DFT results

Formula  Space group  System  Method  Remark  ΔE_seg (site adjacent to the fault plane, nearest position, negative = segregation favored) [eV]  E_seg at the most stable site near the fault, negative for binding [eV]
elemental ruthenium  Fm-3m  tin replacing ruthenium at the intrinsic stacking fault on the (111) plane  PBEsol on rescaled r2SCAN geometries (VASP)  not checked against measurements; the reference site may not be converged  0.752  -0.075